crystal  system  functional  remark  E_B(Zr 3d5/2) (adsorbate-free surface E_vac = 0, calibrated to one experimental line) [eV]
bare (-111) surface of monoclinic ZrO₂  surface Zr atom (bonded to 6 O, and to F of the adsorbate; 0.9 Å below the adsorbate-free surface's top heavy atom; one of 3 alike) beside reacted WF6 (split into F5W (on O and Zr) and F (on Zr)), at a coverage of 0.75/nm²  PBEsol ΔSCF on r²SCAN+rVV10 geometries  its lab check passed, but had no case like this; its calibration, in a metal, may not carry over; other products may be lower; less sure for a transition metal in a compound  186.67